Calculated properties

compound  space group  system  theory  remark  energy of formation [eV]
Cd5 Mg1 S1 Te5  No. 156  neutral Cd-on-Te antisite defect (site 1 of 5), 36-atom supercell, referenced to the pure elements  BEEF-vdW  doubtful: it includes the strain energy of another functional's geometry  2.76
In3SeF7  -  neutral F vacancy (site 1 of 3) in a sheet, 33-atom cell, from the pure elements  r2SCAN+D3(BJ)-ATM  -  5.09
Fe1 Rh3 Sc4  No. 139  neutral Rh vacancy defect (site 1 of 2), 32-atom supercell, referenced to the pure elements  DFT-PBEsol  -  2.76
Ge2 Mn1 Pd1 Sr1  No. 119  neutral Pd-on-Ge antisite defect, 25-atom supercell, referenced to the pure elements  SevenNet-l3i5 (machine-learned potential)  -  0.40
Bi1 Cu4 P10  No. 160  neutral P vacancy defect (site 2 of 4), 30-atom supercell, referenced to the pure elements  DFT-PBEsol  -  2.29
Ba1 Ge1 O4 Sr1  No. 11  neutral O vacancy defect (site 3 of 3), 28-atom supercell, referenced to the pure elements  r2SCAN+rVV10  -  4.31
Nb2PtGa3  P63/mmc  neutral Nb vacancy, 36-atom cell, from the pure elements  DFT-HSE06  doubtful: it includes the strain energy of another functional's geometry  3.12
Mg1 O6 Sn3 Zn2  No. 8  neutral Cu interstitial defect, 24-atom supercell, referenced to the pure elements  vdW-DF3-opt2  doubtful: it includes the strain energy of another functional's geometry  2.52
Mo1 Ni1 P2 Sr1  No. 119  neutral Ni vacancy defect, 25-atom supercell, referenced to the pure elements  MS-B86bl  doubtful: it includes the strain energy of another functional's geometry  1.59
Cu1 Rh9 Ti2  No. 123  neutral Rh vacancy defect (site 4 of 4), 48-atom supercell, referenced to the pure elements  DFT-r2SCAN  -  1.98
CaMg4Rh  Pmma  neutral Mg vacancy (5-fold site), 24-atom cell, from the pure elements  DFT-r2SCAN  -  1.48
Nb1 Te4 W1  No. 164  neutral Nb vacancy defect, 48-atom supercell, referenced to the pure elements  DFT-HSE06  doubtful: it includes the strain energy of another functional's geometry  2.79
La3TiPd12  P4/mmm  neutral Pd vacancy (site 5 of 5), 32-atom cell, from the pure elements  r2SCAN+D3(BJ)-ATM+SOC  doubtful: it includes the strain energy of another functional's geometry  1.76
Ba2 Cu5 La1 S6  No. 12  neutral Cu vacancy defect (next to 1 Cu and 4 S), 42-atom supercell, referenced to the pure elements  DFT-r2SCAN  doubtful: it includes the strain energy of another functional's geometry  0.21
Ge1 K1 La1 Se4  No. 4  neutral Se vacancy defect (site 1 of 4), 28-atom supercell, referenced to the pure elements  r2SCAN+SOC  doubtful: it includes the strain energy of another functional's geometry  1.79
ordered Cd₀.₅Zn₀.₅S  No. 216  neutral S vacancy defect (next to 4 Cd), 32-atom supercell, referenced to the pure elements  DFT-r2SCAN  -  2.11